## ThFeAl (P-62m)
r²SCAN results
volume: 20.0 Å³ per atom